Within PBEsol on HSE06 geometries, substitutional Fe on the Ga site in wurtzite gallium mononitride [P63mc, hexagonal] (charge -1, spin 2, about Cs symmetry, nucleus: Ga with 4 N at 1.90 to 1.97 Å, 3.18 Å from the atom with the most spin) (remark: not a gapped ground state in this method; the isotropic part lacks core polarization) is found to have an isotropic ⁶⁹Ga hyperfine coupling a of 9.44 MHz and an axial ⁶⁹Ga hyperfine coupling b (A∥ = a + 2b) of 0.80 MHz. Within r2SCAN on HSE06 geometries, a native O interstitial in β-gallium sesquioxide [C2/m, monoclinic] (charge -1, spin 1/2, about Ci symmetry, nucleus: Ga with 4 O at 1.81 to 1.86 Å, 6.06 Å from the atom with the most spin, mean of 2 alike) (remark: this charge is never the stable one; the isotropic part lacks core polarization; in a test radical the isotropic part was over 25% off the all-electron value) is found to have an isotropic ⁶⁹Ga hyperfine coupling a of 7.17 MHz and an axial ⁶⁹Ga hyperfine coupling b (A∥ = a + 2b) of 0.68 MHz. Substitutional Co on the Ga site in indium gallium zinc oxide (InGaZnO4) [P2/m, monoclinic] (Ga and Zn ordered in rows, charge +1, spin 3/2, about Cs symmetry, nucleus: Ga with 5 O at 1.86 to 2.14 Å, 3.32 Å from the atom with the most spin, mean of 2 alike) was studied in PBEsol on HSE06 geometries (remark: the ground state is unsure; the isotropic part lacks core polarization), where its isotropic ⁶⁹Ga hyperfine coupling a equals 8.88 MHz and its axial ⁶⁹Ga hyperfine coupling b (A∥ = a + 2b) equals 1.45 MHz. Interstitial Ga in zinc-blende GaP [F-43m] (charge 0, spin 1/2, about Cs symmetry, nucleus: Ga with 4 P at 2.33 to 2.38 Å, 2.93 Å from the atom with the most spin) was studied in PBEsol on HSE06 geometries (remark: this charge is never the stable one; the state is in doubt; the isotropic part lacks core polarization), where its isotropic ⁶⁹Ga hyperfine coupling a equals 77.2 MHz and its axial ⁶⁹Ga hyperfine coupling b (A∥ = a + 2b) equals 1.14 MHz.